formula  method  remark  standard deviation of the (+2/0) charge transition level over sites [eV]  spread (1σ) of the +2/0 defect transition level over sites, once any downhill hop has occurred in each charge state [eV]  σ of the (+2/0) transition level over sites, same site for both charge states [eV]
V_O in amorphous In-Zn-O (In:Zn = 1:3 at. ratio)  HISS  a learned potential made the glass; not checked against measurements; leaves out sites that trap nothing; some of its traps are shallow in r2SCAN, and may ionise in a larger cell  0.30  0.29  0.23